Simulation summary

Crystal, System, Theory, Remark, Arrhenius Ea of the reaction from the adsorbed state at 400 °C [eV], log10 of the forward rate constant from the adsorbed state (s⁻¹) at 400 °C, log10 of the reverse rate constant in s⁻¹ at 400 °C, Arrhenius activation energy for product desorption into the gas phase at 400 °C [eV], log10 of the rate coefficient for desorption of the gaseous product in s⁻¹ at 400 °C, log10 of the reaction probability at 400 °C
amorphous SiO2 surface with an OH density of 4.1 nm⁻², "reaction O-H* + MoO2Cl2 → O-MoO2Cl* + HCl at a full inhibitor layer of ethanol (bound by EtOH + OH* → C2H5O* + H2O; 3.4 per nm²), less one molecule per cell,, 1.45 nm² cell, gas at 10 Pa", transition-state theory on optB88-vdW//r2SCAN+rVV10, not checked against measurements; one patch of a glass that a learned potential made; the slab has a lower form; with estimated vibrations, 0.69, 8.0, 8.7, 0.46, 11.7, -4.0